Simulation summary

* NH4Se2Cl3 [P-1], species: HCl, start: crystal: r2SCAN+D4 (remark: the crystal is unstable) HCl removal energy averaged over the entire HCl content 0.56 eV per molecule